DFT results

MgPtSc (P31m), Pt-site Pd (PdPt) (next to 6 Mg and 3 Sc), on 1 of 18 sublattice sites; MS0 (remark: doubtful: it includes the strain energy of another functional's geometry); ΔE_sub 0.7 eV
Hf₆In₂Ru (P6̄2m), In-site Ag (AgIn), on 1 of 6 sublattice sites; HSE; ΔE_sub 1.2 eV